Computed values

1. CoSi (No. 198), suspended (100)-oriented film, 1.75 nm in thickness,, 32 atomic layers, both faces Co/Si-terminated and cut 0.87 Å above the next Co/Si layer, with 5.2 N atoms/nm² adsorbed in an ordered layer on the top face: DFT-r2SCAN (remark: magnetic here, unlike the bulk, perhaps spuriously) adsorption height of N relative to the highest film atom 0.52 angstrom, smallest N adatom–Si nearest-neighbour separation 1.71 angstrom, smallest N adatom–Co nearest-neighbour separation 2.07 angstrom